Computed values

L12 Ag3Au (Pm-3m) / PET-OMAD-S (machine-learned potential) / atomic volume: 16.6 Å^3/atom
Ag1 Se1 (F-43m) / PBE / average DOS within approximately ±0.4 eV of the Fermi level: 0.861 states/eV per atom
C1 Hf1 N1 Nb1 (R3m) / PBEsol / average DOS within approximately ±0.4 eV of the Fermi level: 0.314 states/eV per atom
O8 Pb1 Si1 Zr2 (I-4m2) / mBJ (remark: doubtful) / effective mass of electrons: 1.19 mₑ